DFT results

We ran rev-vdW-DF2 on the point defect Cd$_{\mathrm{Sn}}$ in SnNi$_6$Hf (P4/mmm) (site fraction 1/4) (remark: doubtful: the average over energy may be far from the value at the Fermi level itself, and can even change the other way) and found that its mean density of states in a window of roughly ±0.4 eV centred on E$_F$ is 0.724 states/eV per atom.